1. amorphous In-Ga-Zn oxide (In:Ga:Zn = 1:2:1), O atom (bonded to 1 In, 1 Ga and 1 Zn at 1.82 to 2.09 Å), defect-free, quenched sample 6: LAK on r²SCAN geometries (remark: such values missed their lab check; a learned potential made the glass) ¹⁷O C_Q 4.47 MHz